At the PBEsol level, rhombohedral InSc2Y2N5 (R3m) (uniaxially strained by -2.25% along [0001]) shows a mh* (harmonic average over directions) of 0.632 m₀, an E_strained − E_unstrained of 6.600 meV/atom and a stress along the uniaxial loading direction (positive for tension) of -7.061 GPa.
According to PBE, trigonal ZnHgCd2S4 (P3m1) (under biaxial strain of +1.6% in the (0001) plane, other dimensions fixed) has a mh* (harmonic average over directions) of 0.261 m₀, an E_strained − E_unstrained of 4.236 meV/atom and a direction-averaged in-plane stress σip (positive for tension) of 1.829 GPa.
According to PBEsol, orthorhombic Hf2GeO6 (Immm) (remark: doubtful) has a mh* (harmonic average over directions) of 1.011 m₀.
According to RPBE, tetragonal NbTaLi2O6 (P4/m) has a mh* (harmonic average over directions) of 1.810 m₀.
At the PBEsol level, Sn4S5Se3 (R3m) (-2.25% uniaxial strain along [1-100], other dimensions held) (remark: doubtful) shows a mh* (harmonic average over directions) of 0.623 m₀.
According to r2SCAN, HfSn3S8 (R-3m) (+0.5% biaxial strain in the (0001) plane) has a mh* (harmonic average over directions) of 0.948 m₀.
At the SCAN level, trigonal GaScN2 (P3m1) ((11-20)-plane biaxial strain: +4.5%) (remark: doubtful) shows a mh* (harmonic average over directions) of 0.856 m₀.
At the LDA level, orthorhombic TiHfSr2O6 (Amm2) (+1.2% shear, axes [001] and [100]) (remark: doubtful) shows a mh* (harmonic average over directions) of 1.323 m₀.
At the LDA+U level, cubic sodium manganese trifluoride (NaMnF3) (Pm-3m) (remark: doubtful) shows a mh* (harmonic average over directions) of 3.024 m₀.
According to PBEsol, orthorhombic TiZrMgO5 (Amm2) (+3% shear, axes [100] and [010]) has a mh* (harmonic average over directions) of 3.179 m₀, an E_strained − E_unstrained of 2.666 meV/atom and a τ of 2.300 GPa.
At the SCAN level, 2H-silicon carbide (+2.25% shear, axes [1-100] and [0001]) shows a mh* (harmonic average over directions) of 0.656 m₀, an E_strained − E_unstrained of 2.749 meV/atom and a τ of 3.716 GPa. In the lab, unstrained SiC (4H, P63mc) shows a hole mass of 1 m_e (300 K).
At the PBEsol level, a 2D slab of In2SeS (uniaxially strained in-plane by +4%, normal to a shortest lattice vector) (remark: doubtful) shows a mh* (harmonic average over directions) of 2.569 m₀.
According to TASK, cubic Ti2SrPbO6 (Fm-3m) (remark: doubtful) has a mh* (harmonic average over directions) of 2.150 m₀.
According to PBE, rhombohedral SnSi7C8 (R3m) ((0001)-plane biaxial strain: +2%) has a mh* (harmonic average over directions) of 0.630 m₀, an E_strained − E_unstrained of 13.65 meV/atom and a direction-averaged in-plane stress σip (positive for tension) of 9.480 GPa.
According to PBE, tetragonal TiZrBa2O6 (P4/mmm) (remark: doubtful) has a mh* (harmonic average over directions) of 1.344 m₀.
At the PBE+D3(BJ) level, NaPBr4 (Cmcm) (on the lattice of NaBBr4) (remark: doubtful) shows a mh* (harmonic average over directions) of 2.357 m₀.